Computed values

With r²SCAN, we obtain for tetragonal Rh2AgSn2 [No. 127] an intensity reflection coefficient at 450 nm of 44 %, an intensity reflection coefficient at 550 nm of 46 %, an intensity reflection coefficient at 633 nm of 48 % and an intensity reflection coefficient at 650 nm of 48 %.